Crystal	Case	Functional	Remark	Change in adsorption energy from the clean surface (positive if weaker) [eV]
H2O/Ru(0001) precovered with cod at a density of 1.3 nm⁻²	1.59 nm² cell, cod: 1,5-cyclooctadiene	optB88-vdW//rev-vdW-DF2	the same calculation in rev-vdW-DF2 missed its lab check on clean surfaces; the clean surface's cell may differ in width	0.09
O/Rh(211) (EtCp precoverage 1.7 nm⁻²)	1.78 nm² cell	RPBE//rev-vdW-DF2	the same calculation in rev-vdW-DF2 missed its lab check on clean surfaces; the clean surface's cell may differ in width	-0.19
SiH2Cl2 adsorbed on Ni/Si-terminated NiSi(111) precovered with 1.9 Me-amd per nm²	1.54 nm² cell, Me-amd: N,N'-dimethylacetamidinate	r2SCAN+rVV10//rev-vdW-DF2	the same calculation in rev-vdW-DF2 missed its lab check on clean surfaces; an adsorbed state may be short-lived; the search may have missed a lower arrangement of the layer; the clean surface's cell may differ in width	-0.12
Mo(N(CH3)2)4 coadsorbed with 10.8 H per nm² on Mo(321)	1.67 nm² cell	r2SCAN+rVV10//rev-vdW-DF2	the same calculation in rev-vdW-DF2 missed its lab check on clean surfaces; an adsorbed state may be short-lived	1.49